First-principles data

PBE+D3(BJ) predicts that Nb2Se3Te in P3m1, #156 (with +1% equibiaxial strain applied parallel to (0001)) has a length of lattice vector a of 3.507 Å and a lattice parameter c of 12.40 Å. DFT (PBE) predicts that P on the S site (next to 1 Sn and 2 Ti) in a sheet of TiSnS4 (-3% in-plane biaxial strain, 1 in 24 substituted) has a length of lattice vector a of 3.446 Å, a b lattice parameter of 6.117 Å, a thickness t measured between outermost atomic centres of 3.426 Å, a ⟨d_NN⟩ (dopant site, 3-fold coordination) of 2.393 Å and an areal strain based on area per atom of 0.000 %. DFT-LDA gives AlTaO4 in I-4m2, #119 a length of lattice vector a of 3.784 Å, a lattice parameter c of 9.433 Å, a density ρ of 6.688 g/cm^3, a mean nearest-neighbour (NN) spacing of 1.919 Å and a smallest interatomic separation of 1.905 Å. When AlTaO4 (alumotantite, Pbcn) is measured, the density is 7.47 g/cm³. r2SCAN meta-GGA gives Al5PAs4 in R3m, #160 a length of lattice vector a of 3.984 Å and a lattice parameter c of 48.81 Å.